First-principles data

Q: What does r²SCAN+rVV10 give for rutile-structured TiO2 with 1 bismuth substituted for titanium and 1 interstitially incorporated hydrogen per 8 formula units (lowest-energy configuration found, relaxed to zero stress, space group P1, parent rutile axes with a ≤ b) (remark: not checked against measurements; undoped rutile TiO2 comes out much too soft; includes local shifts around the defects)?
A: The average a-axis polar displacement of titanium atoms is 0.085 Å, the mean Ti polar displacement ⟨ub⟩ is 0.059 Å and the average polar shift of Ti in the c direction is 0.006 Å.

Q: What does PBEsol give for anatase TiO2 with 1 Al for Ti and 1 P for Ti in 8 formula units (lowest arrangement found, stress-free, space group P1, the ideal anatase cell's axes a ≤ b) (remark: not checked against measurements; includes local shifts around the defects)?
A: The average a-axis polar displacement of titanium atoms is 0.042 Å, the mean Ti polar displacement ⟨ub⟩ is 0.015 Å and the average polar shift of Ti in the c direction is 0.010 Å.